Computed values

* Co1 Ni1 Ta1 (Cmcm): DFT-r2SCAN mean density of states in a window of roughly ±0.2 eV centred on E<sub>F</sub> 0.716 states/eV per atom, VRH shear modulus G 94.83 GPa, Hill Young's modulus E<sub>H</sub> 252.6 GPa, Poisson's ratio (Voigt–Reuss–Hill average) 0.332, longitudinal wave velocity of the polycrystalline aggregate 5.386 km s⁻¹, transverse acoustic velocity v<sub>T</sub> in polycrystalline form 2.703 km s⁻¹